bilayer with PdS2 on top of WS2 / r2SCAN+rVV10 with HSE06 band edges (remark: this method failed a lab check: barrier for holes) / valence-band offset (bottom layer minus the top layer) 0.360 eV
P42/nmc HfO2(001) on R-3m NaYS2(10-14) / r2SCAN+rVV10 / ideal work of separation 0.714 J/m2 / minimum interfacial distance 2.29 Å / interface dipole Δ 0.659 eV